Simulation summary

[HSE12s] MgIn2SnN4 (space group I-42m): Debye temperature ΘD from the average sound velocity = 446.7 K
[AM05] Mg2ZnO3 (space group I4/mmm), +1.2% uniaxial strain along [110]: strain energy per atom = 0.877 meV per atom, σ (uniaxial, tension positive) = 2.430 GPa
[r2SCAN meta-GGA] NaRuF6 (space group R-3) (remark: doubtful): volume = 14.6 Å^3/atom
[BEEF-vdW] HfTaIn4 (space group P4/mmm): electronic density of states near the Fermi level (within about 0.4 eV) = 0.531 states/eV per atom, highest zone-center phonon frequency of the computed cell = 163.6 cm-1
[TM] MnZn2CoSe4 (space group P-42m), +0.75% uniaxial strain along [001]: largest on-site spin moment = 4.140 μ_B
[PET-OMAD-S+D3(BJ) (machine-learned potential)] Sr2SI2 (space group R-3m): elastic stiffness c44 = 11.94 GPa, polycrystalline Poisson's ratio ν (Hill average) = 0.267
[HSE06+D3(BJ)] ordered YInSe2.5S0.5 (space group Cm), under uniaxial strain of -4.5% in the [001] direction, other dimensions fixed: calculated band-gap energy = 1.42 eV
[DFT (PBEsol)] BeAg2PbO4 (space group I-4): formation energy = -0.90 eV atom⁻¹
[DFT (PBEsol)] CaCd2ZnO4 (space group Imma): VRH shear modulus G = 28.93 GPa, Young's modulus E in the Hill approximation = 80.64 GPa, polycrystalline Poisson's ratio ν (Hill average) = 0.394, longitudinal wave velocity of the polycrystalline aggregate = 4.976 km/s, S-wave velocity of the polycrystalline material = 2.083 km/s
[PET-OMAD-S (machine-learned potential)] ordered SnS0.25Se0.75 (space group R-3m), under uniaxial strain of -3.6% in the [1-100] direction, other dimensions fixed (remark: without LO-TO splitting): highest phonon wavenumber at q = 0 (without LO–TO splitting) = 206 cm-1
[DFT (PBEsol)] Na2PbHgCl6 (space group R3): Debye temperature ΘD from the average sound velocity = 150.7 K
[r2SCAN meta-GGA] Mg4ZnCdS6 (space group C2/m): compression modulus = 82 GPa